1. monoclinic HfO2, nearest-neighbor Sc_Hf–F_O pair, charge -1, spin 1/2, on the O site with 3 Hf at a mean 2.08 Å, about C1 symmetry, nucleus: F with 1 Sc at 2.19 Å and 2 Hf at 2.19 to 2.23 Å, part of the defect, 2.19 Å from the atom with the most spin: DD-PBE0 on HSE06 geometries Fermi contact hyperfine constant for ¹⁹F 12.1 MHz, ¹⁹F axial hyperfine parameter (A∥ − a_iso)/2 6.15 MHz, net unpaired spin inside the atomic Voronoi polyhedron 0.010 electrons